Compound  Symmetry  Theory  Result
US2O9  P-1  r²SCAN shifted to the HSE06 gap  refractive index n at 8° from [010] (λ = 589 nm) 1.66; refractive index at 589 nm at 36° to the c axis 1.68; n(589 nm) at 46° from the a axis 1.76
K3PbRh3O8  R-3m  r²SCAN shifted to the HSE06 gap  index of refraction at 589 nm for light polarized perpendicular to the c-axis 2.81; refractive index at 589 nm for light polarized along c 2.10
K2Co3V2O8(OH)2  C2/m  r²SCAN+U shifted to the HSE06 gap  n(589 nm) at 42° from the a axis 2.01; refractive index n at 41° from [010] (λ = 589 nm) 2.01; refractive index at 589 nm at 29° to the c axis 2.04
RbLi2RuCl8  P-1  r²SCAN+rVV10 shifted to the HSE06 gap  n(589 nm) at 28° from the a axis 1.41; refractive index at 589 nm at 20° to the c axis 1.59; refractive index at 589 nm nearly normal to the ac plane 2.08
KSrP  Pnma  r²SCAN+rVV10 shifted to the HSE06 gap  n_a(589 nm) 2.72; RI at 589 nm (along b) 2.68; refractive index at 589 nm for light polarized along c 2.72
Cs2U3ReO12  R-3m  r²SCAN+U shifted to the HSE06 gap  index of refraction at 589 nm for light polarized perpendicular to the c-axis 2.15; refractive index at 589 nm for light polarized along c 2.13
KCeTe4  P4/nbm  r²SCAN+rVV10 shifted to the HSE06 gap  index of refraction at 589 nm for light polarized perpendicular to the c-axis 3.37; refractive index at 589 nm for light polarized along c 2.52
NaAcOBr2  P4/nmm  r²SCAN+rVV10 shifted to the HSE06 gap  index of refraction at 589 nm for light polarized perpendicular to the c-axis 1.90; refractive index at 589 nm for light polarized along c 1.87